loss of one H atom from adsorbed CHCCHC to the surface, forming CHCCC* and H*, on Al-terminated CuAl₂(001) (θ phase); optB88-vdW//rev-vdW-DF2 (remark: the same calculation in rev-vdW-DF2 missed its lab check; the surface itself rearranges); activation barrier relative to the adsorbed reactant 1.18 eV
the reaction Ru(C2H5)Cp(CO)2* → RuCp(CO)2* + C2H5* on Ru(0001) precovered with 7.5 NH per nm², 1.59 nm² cell; rev-vdW-DF2 (remark: this method missed its lab check on clean surfaces' barriers); activation barrier relative to the adsorbed reactant 0.91 eV; energy of the activated complex relative to the reactant in the gas phase -0.92 eV; TS energy shift, covered minus clean surface, gas-referenced 1.45 eV
step SiI₃N(C(CH₃)(NCH(CH₃)₂))(CH(CH₃)₂)(ad) → MeC(NiPr)2(ad) + SiI₃(ad) at the Ni-terminated (100) face of δ-phase Ni₂Si (axis convention b < a < c), iPr-amd: N,N'-diisopropylacetamidinate; rev-vdW-DF2 (remark: this method missed its lab check; a lower, chelated state may have been missed; the path may rise further; only an estimate, as no saddle converged; further bonds break past the saddle); activation barrier relative to the adsorbed reactant 0.05 eV
decomposition of adsorbed Al(Me-amd)(CH₃)₂ to surface-bound Al(Me-amd)(CH₃) and CH₃ fragments over Al/Rh-terminated RhAl(110), Me-amd: N,N'-dimethylacetamidinate; optB88-vdW//rev-vdW-DF2 (remark: the same calculation in rev-vdW-DF2 missed its lab check); activation barrier relative to the adsorbed reactant 0.25 eV; energy of the activated complex relative to the reactant in the gas phase -1.48 eV
the reaction TaCp(NH)(CO)2* → TaCp(NH)(CO)* + CO* on N-terminated ε-TaN(10-11); optB88-vdW//rev-vdW-DF2 (remark: the same calculation in rev-vdW-DF2 missed its lab check); activation barrier relative to the adsorbed reactant 0.37 eV
reaction Ir(hfac)(CO)2* → Ir(CF3C(O)CC(CF3)O)(CO)2* + H* on Ir(211), hfac: hexafluoroacetylacetonate; r2SCAN+rVV10//rev-vdW-DF2 (remark: the same calculation in rev-vdW-DF2 missed its lab check); activation barrier relative to the adsorbed reactant 1.57 eV; energy of the activated complex relative to the reactant in the gas phase -3.44 eV
surface step AlH(acac)* → AlH* + acac* on the Mo(110) surface, acac: acetylacetonate; optB88-vdW//rev-vdW-DF2 (remark: the same calculation in rev-vdW-DF2 missed its lab check; DFT didn't follow the whole path); activation barrier relative to the adsorbed reactant 0.69 eV
dissociation of adsorbed N(CH₃)₂ into adsorbed CH₃NCH₂ and H on the Si-terminated (111) surface of C54-phase TiSi₂ with 8.8 preadsorbed Si atoms per nm², supercell area of 1.36 nm²; r2SCAN+rVV10//rev-vdW-DF2 (remark: the same calculation in rev-vdW-DF2 missed its lab check on clean surfaces' barriers); activation barrier relative to the adsorbed reactant 1.47 eV; reverse activation barrier from the separately adsorbed products 1.23 eV; TS energy shift, covered minus clean surface, gas-referenced 0.27 eV
elementary step Al(CH₃)₃* → Al(CH₃)₂* + CH₃* on Rh(111) at an Cl precoverage of 6.0 nm⁻², supercell area of 1.01 nm²; r2SCAN+rVV10//rev-vdW-DF2 (remark: the same calculation in rev-vdW-DF2 missed its lab check on clean surfaces' barriers; the layer rearranges into a higher form than its reference, and a lower one may exist; the slab's lower magnetic state isn't used); activation barrier relative to the adsorbed reactant 0.06 eV; energy of the activated complex relative to the reactant in the gas phase -1.80 eV; TS energy shift, covered minus clean surface, gas-referenced 0.84 eV
the reaction CH3CH(CH3)NC(CH3)NC(CH3)CH3* → CH3CH(CH3)NC(CH3)NC(CH2)CH3* + H* on Al/Ni-terminated NiAl(110); rev-vdW-DF2 (remark: this method missed its lab check); activation barrier relative to the adsorbed reactant 0.76 eV; energy of the activated complex relative to the reactant in the gas phase -0.93 eV
elementary step CHC* → C2* + H* at the Al/Sc-terminated (111) surface of Al₃Sc; rev-vdW-DF2 (remark: this method missed its lab check; the surface itself rearranges); activation barrier relative to the adsorbed reactant 0.88 eV
elementary step CoHCl* → CoCl* + H* at the Al/Co-terminated (110) surface of CoAl; RPBE//rev-vdW-DF2 (remark: the program warned about an electronic state); activation barrier relative to the adsorbed reactant 0.01 eV
reaction Ti(N(CH3)2)2(NH)Cl* → Ti(N(CH3)2)2(NH)* + Cl* on N/Ti-terminated TiN(100); RPBE//rev-vdW-DF2; activation barrier relative to the adsorbed reactant 0.87 eV
the reaction Ti(CH3)(Cp)* → Ti(Cp)* + CH3* on Si-terminated TiSi(210) (axes b < c < a); RPBE//rev-vdW-DF2; activation barrier relative to the adsorbed reactant 1.07 eV
formation of CH₃CC* and H* from adsorbed CH₃CCH on (010)-oriented ScSi with Sc/Si surface termination (Miller indices for c < a < b); RPBE//rev-vdW-DF2; activation barrier relative to the adsorbed reactant 0.76 eV; energy of the activated complex relative to the reactant in the gas phase -0.18 eV
reaction Ti(CH3)CpCl2* → TiCpCl2* + CH3* on Al-terminated γ-TiAl(110); optB88-vdW//rev-vdW-DF2 (remark: the same calculation in rev-vdW-DF2 missed its lab check; the barrier may be far too high, as the path may not begin at the reactant's lowest pose; DFT didn't follow the whole path); activation barrier relative to the adsorbed reactant 0.57 eV
elementary step CH₂N* + * → HCN* + H* on tetragonal MoSi₂(112) with Si termination; r2SCAN+rVV10//rev-vdW-DF2 (remark: the same calculation in rev-vdW-DF2 missed its lab check; the barrier may be too low, as DFT didn't follow the whole path); activation barrier relative to the adsorbed reactant 1.38 eV
dissociation of adsorbed SiCl₂I into SiClI* and Cl* on Si-terminated NbSi₂(101̄2); optB88-vdW//rev-vdW-DF2 (remark: the same calculation in rev-vdW-DF2 missed its lab check); activation barrier relative to the adsorbed reactant 0.34 eV
CH₃C(CH)CH(ads) → CH₃CCH(ads) + CH(ads) on mixed-terminated (Al/Ir) IrAl(110); optB88-vdW//rev-vdW-DF2 (remark: the same calculation in rev-vdW-DF2 missed its lab check); activation barrier relative to the adsorbed reactant 1.38 eV
Hf(NH)Cl₄(ads) → HfCl₄(ads) + NH(ads) on mixed-terminated (Hf/N) HfN(100); RPBE//rev-vdW-DF2 (remark: the program warned about an electronic state; the barrier may be too low, as DFT didn't follow the whole path); activation barrier relative to the adsorbed reactant 2.10 eV
CH₃C(CH₂)NH* → CH₃C(CH₂)N* + H* on Cu(111); optB88-vdW//rev-vdW-DF2 (remark: the same calculation in rev-vdW-DF2 missed its lab check); activation barrier relative to the adsorbed reactant 1.72 eV
reaction RuO* → Ru* + O* on Ru/Si-terminated CsCl-type RuSi(110); r2SCAN+rVV10//rev-vdW-DF2 (remark: the same calculation in rev-vdW-DF2 missed its lab check); activation barrier relative to the adsorbed reactant 0.45 eV
dissociation of adsorbed SiF₃I into SiF₃* and I* on Si-terminated CoSi₂(111); rev-vdW-DF2 (remark: this method missed its lab check); activation barrier relative to the adsorbed reactant 0.44 eV; energy of the activated complex relative to the reactant in the gas phase 0.12 eV
the reaction Ni(tmeda)* → Ni(CH3N(CH2)CH2CH2N(CH3)CH3)* + H* on Ni/Si-terminated NiSi(111), tmeda: tetramethylethylenediamine; r2SCAN+rVV10//rev-vdW-DF2 (remark: the same calculation in rev-vdW-DF2 missed its lab check); activation barrier relative to the adsorbed reactant 1.62 eV